Simulation summary

| Compound | System | Theory | Remark | Shortest interfacial N-Hf bond, adsorbate N to substrate Hf [Å] | Shortest interfacial Hf-O bond, adsorbate Hf to substrate O [Å] | Largest change in Hf-N bond length on adsorption [Å] | Largest change in C-N bond length on adsorption [Å] | Largest change in C-H bond length on adsorption [Å] |
|---|---|---|---|---|---|---|---|---|
| Hf(NEtMe)4 adsorbed on amorphous HfO2 with 6.7 OH per nm² | molecular adsorbate, areal density 0.42 nm⁻² | r2SCAN+rVV10 | partly dissociated, with a bond stretched by over 18%; one small patch, and a learned potential made the glass; at best metastable, as a reacted form is lower in r2SCAN+rVV10 | 2.37 | 2.25 | 0.383 | 0.035 | -0.017 |